Simulation summary

Crystal	Symmetry	System	Method	Remark	Result
bixbyite indium(III) oxide	-	F_i-Zr_In, charge +1, spin 1/2, on the In site with 6 O at a mean 2.19 Å, about C1 symmetry, nucleus: In with 6 O at 2.11 to 2.24 Å, 4.62 Å from the atom with the most spin	DD-PBE0 on HSE06 geometries	a lower, rearranged state exists; the isotropic part lacks core polarization	isotropic hyperfine coupling constant a_iso for ¹¹⁵In -27.0 MHz; ¹¹⁵In dipolar hyperfine coupling T (A∥ = A_iso + 2T) 1.37 MHz
corundum (aluminum oxide)	-	Ca_Al-Ca_Al, charge -1, spin 1/2, about C1 symmetry, nucleus: Al with 6 O at 1.84 to 1.99 Å, 1.85 Å from the atom with the most spin	r²SCAN on HSE06 geometries	the isotropic part lacks core polarization	isotropic ²⁷Al HFCC -12.4 MHz; ²⁷Al dipolar hyperfine coupling b (A∥ = a_iso + 2b) 0.87 MHz
ordered Hf0.5Zr0.5O2	Pc, #7	Sr_Hf-Sc_Hf, polar orthorhombic phase, Hf and Zr in alternate (001) planes, charge 0, spin 1/2, about C1 symmetry, nucleus: O with 1 O at 2.08 Å, 2 Zr at 2.19 to 2.32 Å and 2 Hf at 2.20 to 2.25 Å, 2.08 Å from the atom with the most spin	DFT-HSE06	a lower, rearranged state exists	p-orbital spin population in the atom's PAW sphere 0.298 electrons
interstitial H near the interface of SiO2 on 4H-SiC(1-100)	-	1.8 Å into the amorphous SiO2 from interface 2, bonded to 1 O at charge +1, bonded to 1 C at charge -1	DFT-r2SCAN	one site in one model; the H stays a proton, with its electrons on the stack's own atoms; not converged with the cell's size; its depth differs with its charge; the same calculation in HSE06 missed its lab check	(0/-1) charge transition level above the VBM of 4H-SiC 0.55 eV
gold	Fm-3m, #225	manganese replacing gold at the pure edge (1/2)⟨110⟩ dislocation, 1/2⟨110⟩(111) slip system, dislocation line along ⟨112⟩, one defect every 10.0 Å along the dislocation	DFT-PBEsol	the same calculation in r2SCAN missed its lab check in other metals; only the best place tried, as it's hardly bound or is repelled	dislocation binding energy Eb (Eb > 0 means attraction) 0.02 eV
amorphous In-Ga-Zn-O (In:Ga:Zn = 1:3:6)	-	O atom (neighbours Zn at 1.95 Å (which has 4 O), Ga at 1.96 Å (3 O), Zn at 1.98 Å (4 O), In at 2.21 Å (5 O); 3.21 Å from the defect) at an O vacancy (charge 0; the missing O was bonded to 1 Ga and 2 Zn; nearest metals Zn at 1.3 Å, Ga at 1.6 Å, Ga at 2.8 Å, Zn at 2.9 Å and Zn at 3.4 Å)	r²SCAN with a full core hole	such values missed their lab check; a learned potential made the glass	E_onset(with defect) − E_onset(without defect) for the same atom's O K-edge absorption 0.12 eV; O K-edge XAS spectral centroid relative to that of the same atom in the absence of the defect -0.11 eV
a (101) superlattice of rutile TiO2 and GeO2	-	2 and 2 cation planes in turn, stress-free, space group P21/c	DD-PBE0 on r²SCAN+rVV10 geometries	not checked against measurements	calculated band gap 3.75 eV
amorphous InGaZnO4 with 6.9 OH per nm²	-	band of the Hf-O stretch of O bonded to Ga and Hf (mixed with the Ga-O stretch of O bonded to Ga and Hf; one mode per cell) at the reacting site after the step O-H* + HfCl4 → O-HfCl3* + HCl, 1.2 nm² cell	rev-vdW-DF2	such values missed their lab check in r2SCAN+rVV10; one small patch, and a learned potential made the glass; the product may have lower forms	wave number (harmonic) 805 cm⁻¹
polar Pca2₁ Hf0.25Zr0.75O2 containing Sr on 3.12% of cation sites together with compensating O-site vacancies on 1.56% of O sites	-	σ = 0, single SQS configuration, Zr24Hf7SrO63	r²SCAN+rVV10	-	average first-shell bond length of Sr 2.443 Å
amorphous In-Ga-Zn-O (In:Ga:Zn = 1:3:2)	-	Ga atom (bonded to 4 O; 2.86 Å from the defect) at an O vacancy holding one H (charge +1; as H on metal; the missing O was bonded to 2 Ga and 1 Zn; nearest metals Ga at 1.8 Å, Ga at 1.9 Å, Zn at 2.2 Å, Ga at 2.9 Å and Zn at 3.4 Å)	DFT-r2SCAN	not checked against measurements; a learned potential made the glass; without the cell's charged background, about 0.2 eV higher per unit of positive charge; with the core hole its sign may differ	initial-state Ga 1s core-level shift (CLS) from the mean Ga binding energy in the defect-free film 0.06 eV; Ga 1s binding energy shift without final-state effects, relative to the same atom in the absence of the defect 0.14 eV
titanium nitride	Fm-3m, #225	cleavage along a (100) plane doped with Zr at Ti sites, Zr at 2.79 atoms per nm² = 1 per 4 primitive cells of the plane, no net charge, fracture between atomic planes spaced 2.12 Å, Ti+N-terminated on both sides	DFT-r2SCAN	-	cleavage stress σ at an opening of 2.2 Å (unrelaxed) 2.35 GPa
Ni(N,N,N',N'-tetramethylethylenediamine)Cl2* + Al(CH3)2Cl* → Ni(N,N,N',N'-tetramethylethylenediamine)Cl* + Al(CH3)2Cl2* on Al-terminated NiAl(100)	-	tmeda: tetramethylethylenediamine	optB88-vdW//rev-vdW-DF2	the same calculation in rev-vdW-DF2 missed its lab check; the barrier may be far too high, as the path may not begin at the reactant's lowest pose	activation energy relative to the separately adsorbed reactants 1.44 eV